Simulation summary

Formula  Space group  System  Theory  Net spin moment of the cell [μB]  Largest spin moment on one atom [μB]
RhAgP2O8  P-1  neutral P interstitial, 36-atom cell  HISS  1  0.640